the elementary step SiBr* + * → Br* + Si* on Mo(110) with 14.3 Si/nm² pre-adsorbed (A = 1.12 nm²) was studied in optB88-vdW//rev-vdW-DF2 (remark: not checked against measurements; the surface itself rearranges; the layer rearranges into a higher form than its reference, and a lower one may exist), where its reaction energy relative to isolated adsorbed species, without coadsorbate interactions equals -0.07 eV. Within PBE0-D3(BJ)//ωB97X-D3(BJ), the gas-phase dissociative ionization e⁻ + AlEtCl2 → AlEtCl + Cl⁺ + 2 e⁻ (remark: not checked against measurements) is found to have a thermochemical reaction threshold ΔE(0 K) of 17.94 eV. A Ga atom (bonded to 4 O; to 5 O without the defect; 2.08 Å from the defect) at an O vacancy (charge +2; the missing O was bonded to 2 In, 1 Ga and 1 Zn; nearest metals Ga at 2.1 Å, Zn at 2.4 Å, In at 2.4 Å, In at 2.6 Å and Ga at 3.2 Å) in amorphous In-Ga-Zn oxide (In:Ga:Zn = 2:1:2) was studied in r2SCAN (remark: not checked against measurements; a learned potential made the glass; without the cell's charged background, about 0.2 eV higher per unit of positive charge; with the core hole its sign may differ), where its initial-state Ga 1s core-level binding energy shift relative to the Ga average in the defect-free film equals 0.39 eV and its change in the atom's initial-state Ga 1s binding energy on introducing the defect equals 0.46 eV. The etch step (*CH2)2(*O)SiF + HCl(g) → (*CH2)2SiClF + *OH (HCl breaking the Si-O back bond; CH2 in place of two of the site's O neighbours) on hydroxylated α-cristobalite SiO$_2$(101) (4.9 OH/nm², single silanols) (in-plane cell area of 1.63 nm²) was studied in HSE06-D3(BJ)//r²SCAN+rVV10 with a CCSD(T) cluster correction (remark: not checked against measurements), where its binding energy of the reactant to the surface (negative if bound) equals -0.49 eV and its E$_{rxn}$ (product minus isolated reactants) equals 0.54 eV.